First-principles data

Crystal	Symmetry	System	Method	Result
NbSiC2	P3m1	+2.4% biaxial strain in the (11-20) plane, other dimensions held	PET-OMat-S (machine-learned potential)	total energy per atom referenced to zero strain 19.95 meV per atom; avg. in-plane stress (+ = tension) 10.19 GPa
MoTe₂	-	free-standing 2D crystal, biaxially strained in plane by +2%	LAK	total energy per atom referenced to zero strain 8.723 meV per atom; average in-plane stress (tensile positive) 1.865 N/m
AlBN₂	P3m1	-1.5% equibiaxial strain in (0001)	DFT (PBEsol)	total energy per atom referenced to zero strain 7.118 meV per atom; avg. in-plane stress (+ = tension) -9.409 GPa
GeSiN2O	P21	-0.75% biaxial strain in the (100) plane	r2SCAN meta-GGA	total energy per atom referenced to zero strain 1.144 meV per atom; avg. in-plane stress (+ = tension) -1.871 GPa